We ran PBEsol on r2SCAN+rVV10 geometries on a shorted capacitor of polar (Pca21) Hf0.5Zr0.5O2 (111) between Ru(0001) electrodes (6 cation planes thick, ordered alloy, hcp Ru strained to fit the film, abrupt single-domain model, polarization counted from cubic fluorite, with In in place of all the outermost cations and 1/2 O removed for each outermost cation at its top interface, at the bottom electrode) (remark: the same calculation in r2SCAN+rVV10 missed its lab check; includes any change in the interface's bonding) and found that its ΔφBn on switching P from pointing toward the electrode to pointing away from it is -0.11 eV. We ran r2SCAN+rVV10 on a shorted capacitor of polar (Pca21) ZrO2 (111) between Ru(0001) electrodes (6 cation planes thick, hcp Ru strained to fit the film, abrupt single-domain model, polarization counted from cubic fluorite, with 1/2 H added for each outermost cation at its top interface, at the top electrode) (remark: this method missed its lab check; includes any change in the interface's bonding) and found that its ΔφBn on switching P from pointing toward the electrode to pointing away from it is 0.00 eV and its effective screening length is 0.000 Å.